Within PET-OMat-S (machine-learned potential), B2NP (space group R3m, no. 160) is found to have a volume of 8.8 Å³/atom.
Pt2NiPdGe4 (space group P21) (2 + 2 superlattice) was studied in PBE, where its density equals 10.93 g/cm³, its mean distance to the nearest neighbour equals 2.468 Å, its lattice constant a equals 5.686 Å, its lattice constant b equals 6.134 Å, its lattice constant c equals 7.373 Å and its β of the conventional cell equals 90.12 °.